{"compound": "tetragonal BaMnBr4", "space_group": "I4_1/amd", "method": "r²SCAN+U+rVV10", "electron density-of-states effective mass [m0]": 1.1, "conduction band effective density of states Nc at 300 K [per cm³]": 2.9e+19, "energy offset of the next same-spin conduction band [eV]": 0.06, "hole effective mass mp* [m0]": 4.0, "density of states effective mass of holes [m0]": 10, "effective density of states for holes at T = 300 K [per cm³]": 8.5e+20}
{"compound": "orthorhombic LiAgGeO3", "space_group": "Pnma", "method": "r²SCAN shifted to the HSE06 gap", "computed absorption onset relative to the band gap [eV]": 1.11, "E_onset (direct absorption, α = 10/μm) [eV]": 4.53, "589 nm absorption coefficient due to k-conserving transitions [per μm]": 0.00, "theoretical maximum power conversion efficiency of a 0.5 μm thick solar cell from direct absorption [%]": 0.8}
{"compound": "rhombohedral Mg2MnPuO6", "space_group": "R3", "method": "r²SCAN+U", "EFG tensor eigenvalue Vzz for Mn [×10²¹ V/m²]": 0.078, "η of the EFG at Mn": 0.00, "Mn quadrupolar coupling magnitude [MHz]": 0.625, "Mn NQR frequency ν_NQR (highest line) [MHz]": 0.188}
{"compound": "orthorhombic Ba3Sr2Mg3", "space_group": "Immm", "method": "DFT (r2SCAN)", "volume magnetization μ0M [T]": 0.005, "P(EF) [%]": 13}
{"compound": "CuZnS2", "space_group": "P-4m2", "method": "DFT (r2SCAN)", "unscreened Drude plasma frequency ħω_p [eV]": 3.66, "minimum Drude plasma frequency over polarization directions [eV]": 2.98, "lowest plasmon energy [eV]": 2.02, "width Δ(ħω) of the transparency band above the plasmon [eV]": 0.03, "plasmonic quality factor −ε1/ε2 at 633 nm": 0.09, "solar absorptance of an opaque sample [%]": 51}
{"compound": "Sr2MnSbO6", "space_group": "I4/m", "method": "r²SCAN+U", "Bader partial charge averaged over Sr sites [e]": 1.63, "Bader partial charge averaged over Mn sites [e]": 1.87, "Bader partial charge averaged over Sb sites [e]": 3.05, "Bader partial charge averaged over O sites [e]": -1.36}
{"compound": "orthorhombic BaIrGa4", "space_group": "Pmma", "method": "DFT (r2SCAN)", "n(Ga 4p) per atom summed over filled states": 2.2, "centre of gravity of the occupied Ga 4p states with respect to the Fermi energy [eV]": -3.31}
{"compound": "tetragonal Fe4NiRh3", "space_group": "I4/mmm", "method": "DFT (r2SCAN)", "ΔHf [eV/atom]": -0.15}